First-principles data

vdW-DF-cx predicts that GaI2 [C2/m] has a ΔE_f of -0.83 eV per atom.
HSE06 gives BeHg3S4 [P-43m] a ΔE_f of -0.44 eV per atom.